First-principles data

When Cl atom adsorption on the (100) surface of Cu (Fm3̄m) (unreconstructed, with the step along [011], on the vicinal (9 -1 1) surface with terraces 11.4 Å wide, one Cl per 7.6 Å of step, with Cl at the step, bonded to 2 Cu of the step's edge) is calculated with r2SCAN+rVV10 on rescaled PBEsol geometries (remark: not checked against measurements), the relative energy ΔE with respect to the most favorable terrace site is -0.11 eV.